Calculated properties

La6RuRh (R-3) by DFT-r2SCAN → cell volume per atom 35 Å³ per atom
EuThSi₂O₇ (C2) by DFT-r2SCAN → formation energy -3.4 eV/atom
Sn₃S₂Cl₂ (C2/m) by r2SCAN+rVV10 → centre of gravity of the occupied Cl 3p states with respect to the top of the valence band -3.66 eV
Ba₃Sr₄Ag₄ (Immm) by DFT-r2SCAN → Drude plasma energy ħΩ_p 2.43 eV, rms band velocity at the Fermi level 3.41 ×10⁵ m/s, ρλ 30.8 ×10⁻¹⁶ Ω m², min. plasma freq. 2.20 eV, max. plasma freq. 2.62 eV, product of resistivity and electron mean free path along the most favourable axis 26.7 ×10⁻¹⁶ Ω m²
BaTbIO6 (P312) by DFT-r2SCAN → NN I–O separation 1.89 Å, NN Tb–O separation 2.28 Å, NN Ba–O separation 2.72 Å
C₄H₄ClN₃ (P2₁/c) by r2SCAN+rVV10 → mean atoms-in-molecules (AIM) charge on C 0.45 e, mean atoms-in-molecules (AIM) charge on H 0.30 e, mean atoms-in-molecules (AIM) charge on N -0.92 e, mean atoms-in-molecules (AIM) charge on Cl -0.24 e
La₂Co₂Al (C2/c) by DFT-r2SCAN → mean Bader basin volume V_Bader of La 22.9 Å^3, mean Bader basin volume V_Bader of Co 20.1 Å^3, mean Bader basin volume V_Bader of Al 18.1 Å^3
Ag₈In₂Ga₃ (P2/m) by DFT-r2SCAN → ε2^inter(3 eV) 7.2, ε2^inter(5 eV) 3.3
Sr3CaAl8 (R3m) by DFT-r2SCAN → cell volume per atom 23 Å³ per atom
C₁₁H₁₆N₂O₆Zn (P1) by DFT-HSE06 → calculated min. direct gap 5.34 eV, calculated E_gap with SO coupling 5.31 eV
SrCaIrGa (R3m) by r2SCAN+rVV10 → stiffness matrix element C11 80.6 GPa, stiffness matrix element C12 52.1 GPa, stiffness matrix element C13 15.0 GPa, stiffness matrix element C33 28.9 GPa, stiffness matrix element C44 6.5 GPa, stiffness matrix element C14 2.5 GPa
Sc4GeAs3 (Pm-3m) by DFT-r2SCAN → formation energy -1.3 eV/atom
Na₆HgBr₆Cl₂ (Fm3̄m) by r2SCAN+rVV10 shifted to the HSE06 gap → optical absorption edge at 10 μm⁻¹ (direct transitions only) 4.27 eV, absorption coefficient at 589 nm from direct transitions 0.00 per μm, η_max of an ideal 0.5 μm thick solar cell (direct transitions only) 0.7 %
CsErS₂ (P6₃/mmc) by r2SCAN+rVV10 shifted to the HSE06 gap (remark: 4f levels left out) → optical absorption edge at 1 μm⁻¹ (direct transitions only) 3.82 eV, calculated excess of the optical onset over the energy gap 0.74 eV, optical absorption edge at 10 μm⁻¹ (direct transitions only) 3.96 eV, absorption coefficient at 589 nm from direct transitions 0.00 per μm, η_max of an ideal 0.5 μm thick solar cell (direct transitions only) 0.2 %
Ag2Mn3Br8 (R-3m) by r2SCAN+U+rVV10 shifted to the HSE06 gap → optical absorption edge at 1 μm⁻¹ (direct transitions only) 4.31 eV, calculated excess of the optical onset over the energy gap 0.63 eV, optical absorption edge at 10 μm⁻¹ (direct transitions only) 4.83 eV, absorption coefficient at 589 nm from direct transitions 0.00 per μm, η_max of an ideal 0.5 μm thick solar cell (direct transitions only) 0.0 %
CsRuInH₆ (P312) by DFT-r2SCAN → electron density-of-states effective mass 2.3 m_0, conduction-band effective DOS at 300 K 8.5e+19 per cm³, energy of the next conduction band above the lowest one 1.53 eV, hole effective mass 7.6 m_0, effective hole mass for density of states calculations 11 m_0, NV (300 K) 9.1e+20 per cm³
Tl₂Ag₂Se₃S (C2) by r2SCAN+rVV10 → occupied Se 4p band center relative to the Fermi level -2.75 eV, 3p orbital population per S atom (occupied states) 4.7, occupied S 3p band center relative to the Fermi level -3.05 eV
CoAuZn₂ (P4/mmm) by DFT-r2SCAN → bulk modulus 134 GPa
Sr2Pt4Al3Si (P-4m2) by DFT-r2SCAN → reflectance at a wavelength of 450 nm 55 %, reflectance at a wavelength of 550 nm 60 %, reflectance at a wavelength of 633 nm 62 %, reflectance at a wavelength of 650 nm 63 %
Fr₂NbIBr₅ (I4mm) by r2SCAN+rVV10 → average electron effective mass 2.10 m_0
Lu₄N₂S₃ (C2/m) by DFT-HSE06 → calculated min. direct gap 2.44 eV, calculated E_gap with SO coupling 2.37 eV
C15H20N2O2 (C2) by r2SCAN+rVV10 → mean Bader basin volume V_Bader of C 9.3 Å^3, mean Bader basin volume V_Bader of H 5.9 Å^3, mean Bader basin volume V_Bader of O 18.4 Å^3, mean Bader basin volume V_Bader of N 14.4 Å^3
CaLaY₂Te₄ (P2/m) by r2SCAN+rVV10 → ρλ along the worst axis 21.9 ×10⁻¹⁶ Ω m²
BaTiO3 (P63/mmc) by DFT-r2SCAN → shear modulus 71.9 GPa, modulus of elasticity in tension 183 GPa, Poisson's ratio 0.27, ρ_calc 5.70 g/cm3, bulk modulus under hydrostatic loading 133 GPa, universal anisotropy index A^U 0.40 [lab value: BaTiO3 (P4mm): Young's modulus 110 GPa (ceramic, poled), Poisson's ratio 0.3 (ceramic, poled, 5.55 g/cm3); BaTiO3 (tetragonal, P4mm): shear modulus 67 GPa (293 K, polycrystal average from single-crystal data), density 6.02 g/cm³ (calculated from crystal structure), bulk modulus 177 GPa (polycrystal, 293 K, isotropic average from single-crystal data)]